{"compound": "O vacancy in amorphous In–Ga–Zn–O with a cation ratio In:Ga:Zn of 1:4:1", "system": "mean over sites", "method": "HSE06 + transition-state theory with r2SCAN prefactors", "remark": "a learned potential made the glass; not checked against measurements", "base-10 logarithm of the transition-state-theory rate (per second) for the lowest-barrier vacancy hop, q = +2, 100 °C": 3.2, "base-10 logarithm of the transition-state-theory rate (per second) for the lowest-barrier vacancy hop, q = +2, 250 °C": 6.1, "base-10 logarithm of the transition-state-theory rate (per second) for the lowest-barrier vacancy hop, q = +2, 400 °C": 7.7}
{"compound": "V_O in amorphous In-Zn-O (In:Zn = 1:1 at. ratio)", "system": "mean over sites", "method": "HSE06 (relaxed in HSE06) + transition-state theory with r2SCAN prefactors", "remark": "a learned potential made the glass; not checked against measurements", "base-10 logarithm of the transition-state-theory rate (per second) for the lowest-barrier vacancy hop, q = +2, 100 °C": 4.7, "base-10 logarithm of the transition-state-theory rate (per second) for the lowest-barrier vacancy hop, q = +2, 250 °C": 6.9, "base-10 logarithm of the transition-state-theory rate (per second) for the lowest-barrier vacancy hop, q = +2, 400 °C": 8.3}
{"compound": "an interstitial H2 molecule in amorphous In-Ga-Zn oxide (In:Ga:Zn = 2:1:3)", "system": "mean over sites beside voids", "method": "DD-PBE0 + transition-state theory with r2SCAN prefactors", "remark": "a learned potential made the glass; not checked against measurements", "decimal logarithm of the per-second rate of the lowest-barrier step from H2 to a metal-bonded H plus a hydroxyl group at 100 °C, charge 0": 6.3, "decimal logarithm of the per-second rate of the lowest-barrier step from H2 to a metal-bonded H plus a hydroxyl group at 250 °C, charge 0": 8.0, "decimal logarithm of the per-second rate of the lowest-barrier step from H2 to a metal-bonded H plus a hydroxyl group at 400 °C, charge 0": 8.9}
{"compound": "interstitial H in amorphous In-Ga-Zn oxide (In:Ga:Zn = 1:2:1)", "system": "mean over sites", "method": "HSE06 + transition-state theory with r2SCAN prefactors", "remark": "a learned potential made the glass; not checked against measurements; in r2SCAN it would probably ionise first at some sites", "log₁₀ Γ (Γ in s⁻¹), minimum-barrier H hop between metal sites, charge -1, T = 100 °C": 1.6, "log₁₀ Γ (Γ in s⁻¹), minimum-barrier H hop between metal sites, charge -1, T = 250 °C": 4.9, "log₁₀ Γ (Γ in s⁻¹), minimum-barrier H hop between metal sites, charge -1, T = 400 °C": 6.7}
{"compound": "H2_i molecule in a-In-Ga-Zn-O at an In:Ga:Zn atomic ratio of 3:1:1", "system": "mean over sites beside voids", "method": "HSE06 + transition-state theory with r2SCAN prefactors", "remark": "a learned potential made the glass; not checked against measurements", "log10 of the per-second rate of H2 relocation over the lowest barrier, 0 charge state, 100 °C": -2.8, "log10 of the per-second rate of H2 relocation over the lowest barrier, 0 charge state, 250 °C": 1.5, "log10 of the per-second rate of H2 relocation over the lowest barrier, 0 charge state, 400 °C": 3.9}
{"compound": "interstitial hydrogen in amorphous Ga2O3", "system": "mean over sites", "method": "DD-PBE0 + transition-state theory with r2SCAN prefactors", "remark": "a learned potential made the glass; not checked against measurements; in r2SCAN it would probably ionise first at some sites", "log₁₀ Γ (Γ in s⁻¹), minimum-barrier H hop between metal sites, charge -1, T = 100 °C": 1.0, "log₁₀ Γ (Γ in s⁻¹), minimum-barrier H hop between metal sites, charge -1, T = 250 °C": 4.5, "log₁₀ Γ (Γ in s⁻¹), minimum-barrier H hop between metal sites, charge -1, T = 400 °C": 6.4}
{"compound": "interstitially incorporated H2 molecule in underdense amorphous InGaZnO4 (density 5.24 g cm⁻³)", "system": "mean over sites beside voids", "method": "HSE06 + transition-state theory with r2SCAN prefactors", "remark": "a learned potential made the glass; not checked against measurements", "log10 of the per-second rate of H2 relocation over the lowest barrier, 0 charge state, 100 °C": -2.0, "log10 of the per-second rate of H2 relocation over the lowest barrier, 0 charge state, 250 °C": 1.9, "log10 of the per-second rate of H2 relocation over the lowest barrier, 0 charge state, 400 °C": 4.0}
{"compound": "two H trapped at one O vacancy in amorphous In–Ga–Zn–O with an In:Ga:Zn cation ratio of 10:1:1", "system": "mean over sites", "method": "r2SCAN + transition-state theory", "remark": "a learned potential made the glass; not checked against measurements; in r2SCAN it would probably ionise first at some sites", "log₁₀ Γ (Γ in s⁻¹), minimum-barrier H hop between metal sites, charge 0, T = 100 °C": -0.3, "log₁₀ Γ (Γ in s⁻¹), minimum-barrier H hop between metal sites, charge 0, T = 250 °C": 3.5, "log₁₀ Γ (Γ in s⁻¹), minimum-barrier H hop between metal sites, charge 0, T = 400 °C": 5.5}
{"compound": "H_O in a-InGaO (In:Ga = 2:1)", "system": "mean over sites", "method": "DD-PBE0 + transition-state theory with r2SCAN prefactors", "remark": "a learned potential made the glass; not checked against measurements; in r2SCAN it would probably ionise first at some sites", "log₁₀ Γ (Γ in s⁻¹), minimum-barrier H hop between metal sites, charge +1, T = 100 °C": -10.1, "log₁₀ Γ (Γ in s⁻¹), minimum-barrier H hop between metal sites, charge +1, T = 250 °C": -3.3, "log₁₀ Γ (Γ in s⁻¹), minimum-barrier H hop between metal sites, charge +1, T = 400 °C": 0.4}
{"compound": "two H trapped at one O vacancy in amorphous In–Ga–Zn–O with an In:Ga:Zn cation ratio of 1:1:4", "system": "mean over sites", "method": "DD-PBE0 + transition-state theory with r2SCAN prefactors", "remark": "a learned potential made the glass; not checked against measurements", "decimal logarithm of the per-second rate of the lowest-barrier step from two metal-bonded H to one metal-bonded H plus a hydroxyl group at 100 °C, charge 0": -7.7, "decimal logarithm of the per-second rate of the lowest-barrier step from two metal-bonded H to one metal-bonded H plus a hydroxyl group at 250 °C, charge 0": -1.9, "decimal logarithm of the per-second rate of the lowest-barrier step from two metal-bonded H to one metal-bonded H plus a hydroxyl group at 400 °C, charge 0": 1.4}
{"compound": "an interstitial H2 molecule in amorphous In-Ga-Zn oxide (In:Ga:Zn = 3:2:1)", "system": "mean over sites beside voids", "method": "r2SCAN + transition-state theory", "remark": "a learned potential made the glass; not checked against measurements", "decimal logarithm of the per-second rate of the lowest-barrier step from H2 to a metal-bonded H plus a hydroxyl group at 100 °C, charge 0": 5.4, "decimal logarithm of the per-second rate of the lowest-barrier step from H2 to a metal-bonded H plus a hydroxyl group at 250 °C, charge 0": 7.3, "decimal logarithm of the per-second rate of the lowest-barrier step from H2 to a metal-bonded H plus a hydroxyl group at 400 °C, charge 0": 8.4}
{"compound": "H_i in a-In-Ga-Zn-O (In:Ga:Zn = 1:3:2)", "system": "mean over sites", "method": "DD-PBE0 + transition-state theory with r2SCAN prefactors", "remark": "a learned potential made the glass; not checked against measurements", "log10 proton-transfer rate constant (s⁻¹) at 100 °C, O–H···O → O···H–O, lowest-barrier hop, q = +1": 4.5, "log10 proton-transfer rate constant (s⁻¹) at 250 °C, O–H···O → O···H–O, lowest-barrier hop, q = +1": 6.9, "log10 proton-transfer rate constant (s⁻¹) at 400 °C, O–H···O → O···H–O, lowest-barrier hop, q = +1": 8.2}
{"compound": "H_O in a-InGaO (In:Ga = 1:5)", "system": "mean over sites", "method": "HISS + transition-state theory with r2SCAN prefactors", "remark": "a learned potential made the glass; not checked against measurements", "log₁₀ Γ (Γ in s⁻¹), minimum-barrier H hop between metal sites, charge +1, T = 100 °C": -8.4, "log₁₀ Γ (Γ in s⁻¹), minimum-barrier H hop between metal sites, charge +1, T = 250 °C": -2.2, "log₁₀ Γ (Γ in s⁻¹), minimum-barrier H hop between metal sites, charge +1, T = 400 °C": 1.2}
{"compound": "H2_i molecule in a-In-Ga-Zn-O at an In:Ga:Zn atomic ratio of 1:3:6", "system": "mean over sites beside voids", "method": "DD-PBE0 + transition-state theory with r2SCAN prefactors", "remark": "a learned potential made the glass; not checked against measurements", "decimal logarithm of the per-second rate of the lowest-barrier step from H2 to a metal-bonded H plus a hydroxyl group at 100 °C, charge 0": 5.3, "decimal logarithm of the per-second rate of the lowest-barrier step from H2 to a metal-bonded H plus a hydroxyl group at 250 °C, charge 0": 7.1, "decimal logarithm of the per-second rate of the lowest-barrier step from H2 to a metal-bonded H plus a hydroxyl group at 400 °C, charge 0": 8.1}
{"compound": "two H trapped at one O vacancy in amorphous In–Ga–Zn–O with an In:Ga:Zn cation ratio of 1:1:2", "system": "mean over sites", "method": "HISS + transition-state theory with r2SCAN prefactors", "remark": "a learned potential made the glass; not checked against measurements; in r2SCAN it would probably ionise first at some sites", "log10 k, k in s⁻¹, for the lowest-barrier conversion of two H on metals into H2, charge state 0, 100 °C": -5.6, "log10 k, k in s⁻¹, for the lowest-barrier conversion of two H on metals into H2, charge state 0, 250 °C": -0.2, "log10 k, k in s⁻¹, for the lowest-barrier conversion of two H on metals into H2, charge state 0, 400 °C": 2.9}
{"compound": "an O vacancy holding two H in amorphous In-Ga oxide (In:Ga = 1:1)", "system": "mean over sites", "method": "DD-PBE0 + transition-state theory with r2SCAN prefactors", "remark": "a learned potential made the glass; not checked against measurements; a larger cell would probably lower r2SCAN's barrier at some sites", "log10 k, k in s⁻¹, for the lowest-barrier conversion of two H on metals into H2, charge state 0, 100 °C": -6.7, "log10 k, k in s⁻¹, for the lowest-barrier conversion of two H on metals into H2, charge state 0, 250 °C": -0.9, "log10 k, k in s⁻¹, for the lowest-barrier conversion of two H on metals into H2, charge state 0, 400 °C": 2.3}
{"compound": "H_i in a-In-Ga-Zn-O (In:Ga:Zn = 2:1:1)", "system": "mean over sites", "method": "HSE06 (relaxed in HSE06) + transition-state theory with r2SCAN prefactors", "remark": "a learned potential made the glass; not checked against measurements; only 8 of 32 sites gave a value; in r2SCAN it would probably ionise first at some sites; a larger cell would probably lower r2SCAN's barrier at most sites", "lg(k/s⁻¹) at 100 °C of the lowest-barrier reaction turning metal-bound H into hydroxyl, q = -1": -1.2, "lg(k/s⁻¹) at 250 °C of the lowest-barrier reaction turning metal-bound H into hydroxyl, q = -1": 2.9, "lg(k/s⁻¹) at 400 °C of the lowest-barrier reaction turning metal-bound H into hydroxyl, q = -1": 5.2}
{"compound": "an interstitial H2 molecule in amorphous In-Zn oxide (In:Zn = 5:1)", "system": "mean over sites beside voids", "method": "r2SCAN + transition-state theory", "remark": "a learned potential made the glass; not checked against measurements", "log10 of the per-second rate of H2 relocation over the lowest barrier, 0 charge state, 100 °C": 0.2, "log10 of the per-second rate of H2 relocation over the lowest barrier, 0 charge state, 250 °C": 3.7, "log10 of the per-second rate of H2 relocation over the lowest barrier, 0 charge state, 400 °C": 5.6}
{"compound": "V_O in amorphous Ga-Zn-O (Ga:Zn = 1:5 at. ratio)", "system": "mean over sites", "method": "HISS + transition-state theory with r2SCAN prefactors", "remark": "a learned potential made the glass; not checked against measurements; in r2SCAN it would probably ionise first at most sites; a larger cell would probably lower r2SCAN's barrier at most sites", "base-10 logarithm of the transition-state-theory rate (per second) for the lowest-barrier vacancy hop, q = 0, 100 °C": -12.6, "base-10 logarithm of the transition-state-theory rate (per second) for the lowest-barrier vacancy hop, q = 0, 250 °C": -5.0, "base-10 logarithm of the transition-state-theory rate (per second) for the lowest-barrier vacancy hop, q = 0, 400 °C": -0.8}
{"compound": "H_i in a-In-Ga-Zn-O (In:Ga:Zn = 2:3:1)", "system": "mean over sites", "method": "DD-PBE0 + transition-state theory with r2SCAN prefactors", "remark": "a learned potential made the glass; not checked against measurements; only 13 of 32 sites gave a value; in r2SCAN it would probably ionise first at some sites; a larger cell would probably lower r2SCAN's barrier at some sites", "lg(k/s⁻¹) at 100 °C of the lowest-barrier reaction turning metal-bound H into hydroxyl, q = -1": -1.6, "lg(k/s⁻¹) at 250 °C of the lowest-barrier reaction turning metal-bound H into hydroxyl, q = -1": 2.7, "lg(k/s⁻¹) at 400 °C of the lowest-barrier reaction turning metal-bound H into hydroxyl, q = -1": 5.1}
{"compound": "O vacancy holding two H in amorphous In-Ga oxide (In:Ga = 3:1)", "system": "mean over sites", "method": "HISS + transition-state theory with r2SCAN prefactors", "remark": "a learned potential made the glass; not checked against measurements; in r2SCAN it would probably ionise first at some sites; a larger cell would probably lower r2SCAN's barrier at most sites", "decimal logarithm of the per-second rate of the lowest-barrier step from two metal-bonded H to one metal-bonded H plus a hydroxyl group at 100 °C, charge 0": -4.3, "decimal logarithm of the per-second rate of the lowest-barrier step from two metal-bonded H to one metal-bonded H plus a hydroxyl group at 250 °C, charge 0": 0.7, "decimal logarithm of the per-second rate of the lowest-barrier step from two metal-bonded H to one metal-bonded H plus a hydroxyl group at 400 °C, charge 0": 3.6}
{"compound": "H_i in a-In-Ga-Zn-O (In:Ga:Zn = 5:1:3)", "system": "mean over sites", "method": "DD-PBE0 + transition-state theory with r2SCAN prefactors", "remark": "a learned potential made the glass; not checked against measurements; in r2SCAN it would probably ionise first at some sites; a larger cell would probably lower r2SCAN's barrier at some sites", "log₁₀ Γ (Γ in s⁻¹), minimum-barrier H hop between metal sites, charge -1, T = 100 °C": 2.7, "log₁₀ Γ (Γ in s⁻¹), minimum-barrier H hop between metal sites, charge -1, T = 250 °C": 5.7, "log₁₀ Γ (Γ in s⁻¹), minimum-barrier H hop between metal sites, charge -1, T = 400 °C": 7.3}
{"compound": "H_i defect in amorphous In-Ga oxide, cation ratio In:Ga = 1:2", "system": "mean over sites", "method": "HSE06 + transition-state theory with r2SCAN prefactors", "remark": "a learned potential made the glass; not checked against measurements; in r2SCAN it would probably ionise first at some sites; a larger cell would probably lower r2SCAN's barrier at most sites", "lg(k/s⁻¹) at 100 °C of the lowest-barrier reaction turning metal-bound H into hydroxyl, q = -1": -3.0, "lg(k/s⁻¹) at 250 °C of the lowest-barrier reaction turning metal-bound H into hydroxyl, q = -1": 1.7, "lg(k/s⁻¹) at 400 °C of the lowest-barrier reaction turning metal-bound H into hydroxyl, q = -1": 4.3}
{"compound": "H_O in a-InZnO (In:Zn = 1:2)", "system": "mean over sites", "method": "r2SCAN + transition-state theory", "remark": "a learned potential made the glass; not checked against measurements; in r2SCAN it would probably ionise first at some sites", "lg(k/s⁻¹) at 100 °C of the lowest-barrier reaction turning metal-bound H into hydroxyl, q = +1": -2.5, "lg(k/s⁻¹) at 250 °C of the lowest-barrier reaction turning metal-bound H into hydroxyl, q = +1": 1.9, "lg(k/s⁻¹) at 400 °C of the lowest-barrier reaction turning metal-bound H into hydroxyl, q = +1": 4.5}